Computed values

With PBE+D3, we obtain for substitutional P on the Te site (PTe) (site 1 of 2) in Cd₆S₃SeTe₂ (P3m1) (substitution level 1/6) (remark: doubtful) a net spin magnetic moment per cell of 0.406 μ_B and a largest local magnetic moment (spin contribution) of 0.045 μ_B.

With DFT (PBE), we obtain for the neutral Ta self-interstitial (Taᵢ) in LaYTa₂O₈ (P2) (24-atom supercell) a net spin magnetic moment per cell of 1 μ_B and a largest local magnetic moment (spin contribution) of 0.542 μ_B.